Calculated properties

According to r²SCAN+SOC, Hf2TiC3 in I4/mmm has a density of states within about 0.2 eV of the Fermi level of 0.122 states/eV per atom.